First-principles data

When orthorhombic Sr2Nb2O7 (#63) is calculated with PBEsol, the enthalpy of formation is -3.05 eV atom⁻¹.
When MgCdS2 (Cm) is calculated with LDA (remark: doubtful: it includes the strain energy of another functional's geometry), the enthalpy of formation is -1.09 eV atom⁻¹.
We ran PBEsol on orthorhombic In2W3O12 (#60) and found that its enthalpy of formation is -2.01 eV atom⁻¹.
When orthorhombic Rb2CuCl2Br2 (#64) is calculated with LAK (remark: doubtful: it includes the strain energy of another functional's geometry), the enthalpy of formation is -1.65 eV atom⁻¹.
When tetragonal Rb2AsOF5 (#107) is calculated with PBEsol, the enthalpy of formation is -2.38 eV atom⁻¹.
When Mg4Rh2Ag3 (P-3m1) is calculated with r²SCAN+rVV10 (remark: doubtful: it includes the strain energy of another functional's geometry), the enthalpy of formation is -0.28 eV atom⁻¹.
We ran PBEsol on rhombohedral Ag3TaSSe3 (#160) and found that its enthalpy of formation is -0.41 eV atom⁻¹.
We ran PBEsol on monoclinic HfGeO4 (#14) and found that its enthalpy of formation is -2.64 eV atom⁻¹.
We ran PET-OMat-S (machine-learned potential) on rhombohedral Ti6HfCN6 (#160) and found that its enthalpy of formation is -1.65 eV atom⁻¹.
We ran r2SCAN on FeNi7 (P-6m2) and found that its enthalpy of formation is 0.02 eV atom⁻¹.
When tetragonal Hf5MoRu4 (#123) is calculated with PET-OMAD-S (machine-learned potential), the enthalpy of formation is -0.62 eV atom⁻¹.
We ran r²SCAN+SOC on BaCuGe3 (I4mm) and found that its enthalpy of formation is -0.37 eV atom⁻¹.
We ran HSE06 on rhombohedral CdCN2 (#166) (remark: doubtful: it includes the strain energy of another functional's geometry) and found that its enthalpy of formation is 0.08 eV atom⁻¹.
When LaPdAuSn2 (P21/m) is calculated with r²SCAN+D3(BJ)-ATM, the enthalpy of formation is -0.81 eV atom⁻¹.
When tetragonal MgAu2Bi (#123) is calculated with HSE06 (remark: doubtful: it includes the strain energy of another functional's geometry), the enthalpy of formation is -0.27 eV atom⁻¹.
We ran HSE06 on In3AlSb4 (C2/m) (remark: doubtful: it includes the strain energy of another functional's geometry) and found that its enthalpy of formation is 0.01 eV atom⁻¹.
When monoclinic Cs2Ag2CrTe4 (#12) is calculated with r2SCAN, the enthalpy of formation is -0.63 eV atom⁻¹.
We ran rev-vdW-DF2 on monoclinic TaCl3Br (#12) and found that its enthalpy of formation is -1.41 eV atom⁻¹.
We ran PET-MAD-S 1.6 (machine-learned potential) on BaAgSb (I41md) and found that its enthalpy of formation is -0.90 eV atom⁻¹.
When monoclinic Zr2Nb2Fe4AsP3 (#6) is calculated with MS0 (remark: doubtful: it includes the strain energy of another functional's geometry), the enthalpy of formation is -0.80 eV atom⁻¹.
When AuAg8 (I4/mmm) is calculated with r²SCAN+SOC (remark: doubtful: it includes the strain energy of another functional's geometry), the enthalpy of formation is -0.03 eV atom⁻¹.
When monoclinic CdGePAs (#9) is calculated with PBEsol, the enthalpy of formation is -0.07 eV atom⁻¹.
When Ru2CoNi (P-6m2) is calculated with LDA (remark: doubtful: it includes the strain energy of another functional's geometry), the enthalpy of formation is 0.13 eV atom⁻¹.
We ran PET-OMat-S (machine-learned potential) on tetragonal Li2HgBr4 (#82) and found that its enthalpy of formation is -1.21 eV atom⁻¹.